Simulation summary

Formula & Symmetry & Case & experiment & Functional & Remark & net magnetic moment μ [μ_B/atom] \\
\hline
TiVO3 & P21/m & (010) surface, 10.1 Å film & - & r²SCAN & doubtful & 0.14 \\
FeN$_6$Ti$_5$ & C2/m, No. 12 & - & - & r²SCAN & not the ground state & 0.35 \\
GdP$_5$ & P2$_1$/m, No. 11 & - & - & r²SCAN & - & 1.17 \\
CoNi$_2$Pt$_3$(100) & C2/m, No. 12 & 12.9 Å film & - & PBEsol+SOC & - & 0.71 \\
BaEuO$_5$Ti$_2$ & I4mm, No. 107 & - & - & HSE & - & 0.79 \\
FePt$_5$(101) & P4/mmm, No. 123 & 8.0 Å film & - & DFT-LDA & - & 0.62 \\
VO$_2$ (vanadium(IV) oxide) & I4/m, No. 87 & (100) surface, 15.0 Å film & - & HSE03 & - & 0.33 \\
AlCo$_5$(10-10) & P-62m, No. 189 & 7.4 Å film & - & r²SCAN & - & 1.47 \\
FeNi$_2$Pt(100) & I4/mmm, No. 139 & 7.3 Å film & - & BEEF-vdW & - & 1.19 \\
NbMnRuIr & F-43m & - & - & GGA-PBEsol & - & 1.19 \\
Ge$_2$Ni$_2$Np(100) & I4/mmm, No. 139 & 8.0 Å film & - & SOGGA & not the ground state & 0.77 \\
Fe (elemental iron) & P6/mmm, No. 191 & - & Fe (bcc, Im-3m): saturation moment per atom = 2.2 μB & DFT-LDA & - & 0.35 \\
Fe$_4$RuZr$_5$ & P4/mmm, No. 123 & - & - & r²SCAN & - & 0.32 \\
Fe2Ni3Cu & P4/mmm & (101) surface, 12.1 Å film & - & r²SCAN & - & 1.30 \\
BiMnS$_2$ & C2/m, No. 12 & - & - & GGA-PBEsol & - & 0.52 \\
CoIrNiRh(11-20) & R3m, No. 160 & 6.6 Å film & - & GGA-PBEsol & - & 0.69 \\